Computed values

Crystal	Case	Theory	Remark	Electrostatic potential step Δφ across the slab (vacuum above minus below) [mV]
bilayer of GaSe-type Ga2SSe (S-Ga-Ga-Se from the bottom) on GaS in AbbA BaaB stacking	stacking written from the bottom layer up, anion sites capitalized, lattice mismatch fully accommodated by strain	HSE06-D3(BJ) on r²SCAN+rVV10 geometries	not checked against measurements	211.2